Calculated properties

MACE-MPA-0 (machine-learned potential) gives Y2TaNbO8 (space group P1) a formation energy of -3.26 eV/atom.

DFT-LDA gives a (10-10)-oriented surface of 2H-SiC (space group P63mc) (10.7 Å film, hydrogen-capped) an ionization potential of 5.12 eV.

r2SCAN meta-GGA gives a Pb dopant on an In site (Pb_In) in ordered Sc0.8In0.2N (space group I4/mmm) (1 in 5) a lattice constant a of 3.215 Å, a lattice constant c of 22.84 Å, a mean distance from the doped site to its 6 nearest neighbours of 2.320 Å and a change in volume per atom of 0.632 %.

DFT (PBEsol) gives a (11-20)-oriented surface of IrAl3 (space group R-3m) (4.3 Å film) (remark: doubtful) a density of states within about 0.2 eV of the Fermi level of 0.679 states/eV per atom.

DFT-LDA gives a Bi dopant on a Ge site (Bi_Ge) (next to 4 Ge) in Ge2Si (space group I-4m2) (1 in 20) a calculated widest gap near the Fermi level of 0.461 eV and a calculated gap between filled and empty levels of 0.000 eV.

DFT-LDA predicts that a P dopant on a Te site (P_Te) (site 1 of 6) in Bi3SbTe6 (space group P1) (1 in 18) has a calculated widest gap near the Fermi level of 0.206 eV and a calculated gap between filled and empty levels of 0.000 eV.

DFT (PBE) gives Ag3O4 (space group P21/c) (remark: doubtful) a density of states within about 0.4 eV of the Fermi level of 0.408 states/eV per atom.

MACE-MPA-0 (machine-learned potential) predicts that a neutral Cd vacancy (site 1 of 2) in MgCd2Zn3O6 (space group Cm) (36-atom cell, from the pure elements) has a formation energy of 3.64 eV.

r2SCAN meta-GGA predicts that the (10-10) surface of RhPt (space group R-3m) (4.7 Å film) has a surface energy of 2.14 J/m2.

DFT (PBE) predicts that a (001)-oriented surface of OsSbSe (space group P21/c) (8.9 Å film) has a work function of 4.59 eV.

DFT (PBE) predicts that CaMg2Bi2 (space group P-3m1) has a calculated smallest direct gap of 0.403 eV.

DFT (PBEsol) gives a (0001)-oriented surface of layered hexagonal AlN (12.6 Å film) a surface energy of 1.01 J/m2.

PBE+D3(BJ) predicts that a neutral vacancy on the Mg sublattice (V_Mg) (site 2 of 4) in Mg4ZnCdO6 (space group Pm) (24-atom cell) has a calculated widest gap near the Fermi level of 2.322 eV and a calculated gap between filled and empty levels of 0.000 eV.

MACE-MPA-0 (machine-learned potential) predicts that VNbO4 (space group P-421m) has a lowest optical phonon at the zone centre (negative if imaginary) of 82.03 cm⁻¹.

DFT (PBEsol) gives Sb substituting for Si (site 2 of 2) in HfZrSi2O8 (space group I-4m2) (16.7% Sb) (remark: doubtful) a net spin moment of the cell of 0.375 μB and a largest spin moment on one atom of 0.077 μB.

DFT (PBEsol) gives FePd (space group R-3m) a lowest optical phonon at the zone centre (negative if imaginary) of 120.7 cm⁻¹.

DFT (PBEsol) predicts that a freestanding sheet of ordered In0.5Ga0.5Se0.75S0.25 has a formation energy of -0.51 eV/atom.

DFT (PBEsol) gives Mo substituting for Ta in YTaW4 (space group F-43m) (1 in 4) a lattice constant a of 7.574 Å, a mean distance from the doped site to its 16 nearest neighbours of 3.171 Å and a change in volume per atom of -0.376 %.

HSE06@PBE gives a film, in (11-20) orientation, of ordered Ga0.5Al0.5P (about 8 Å thick ({110} on the underlying cubic axes)) an ionization potential of 6.03 eV.

PBE+D2 gives Ge3N4 (space group I-43d) a calculated band gap of 1.91 eV.

AM05 gives a neutral Ge vacancy (site 1 of 3) in SnGe3O8 (space group P2) (24-atom cell) a calculated widest gap near the Fermi level of 1.645 eV and a calculated gap between filled and empty levels of 0.111 eV.

PW91 predicts that a film, in (110) orientation, of CoTi (about 8 Å thick, with Zr for the outermost Ti) has a density of states within about 0.2 eV of the Fermi level of 0.762 states/eV per atom.

DFT (PBE) predicts that a (110)-oriented surface of MnCuZn2 (space group P4/mmm) (5.8 Å film) has a work function of 4.31 eV.

DFT (PBEsol) predicts that Sn3SiC4 (space group P-43m) (remark: doubtful: it includes the strain energy of another functional's geometry) has an energy of mixing from SiC and SnC in the F-43m structure of 62.62 meV/atom.

DFT (PBE) predicts that a (110) film of WGeSi (about 14 Å thick, with Sn for the outermost Ge) has a density of states at the Fermi level of 0.687 states/eV per atom.

DFT (PBEsol) predicts that a (100)-oriented surface of ordered Ga0.8Al0.2Bi (space group Imm2) (6.7 Å film) has a work function of 4.35 eV.

DFT-LDA predicts that ordered CdSi0.5Ge0.5As2 (space group I-4) has a volume of 23.8 Å³/atom.

PBE+D3(BJ) gives Au3AgIn (space group P3m1) (remark: doubtful: it includes the strain energy of another functional's geometry) a formation energy of 0.00 eV/atom.

DFT (PBE) predicts that a Sb dopant on a Ge site (Sb_Ge) (site 2 of 5) in ordered Sn0.2Ge0.8 (space group I-4m2) (12.5% Sb) has a density of states within about 0.4 eV of the Fermi level of 0.285 states/eV per atom.

DFT-LDA predicts that a neutral vacancy on the Ga sublattice (v_Ga) (next to 8 Ga, 3 Nb and 1 V) in NbVGa6 (space group C2/m) (24-atom cell, from the pure elements) (remark: doubtful: it includes the strain energy of another functional's geometry) has a formation energy of 1.59 eV.

DFT-LDA gives ordered ZnS0.4Te0.6 (space group R3m) (remark: doubtful: the gap is so narrow that the bands may be inverted) an electron effective mass of 0.08 m_e.

MACE-MPA-0 (machine-learned potential) predicts that a (100)-oriented surface of Ni3Sn2 (space group Pnma) (3.5 Å film) has a surface energy of 1.14 J/m2.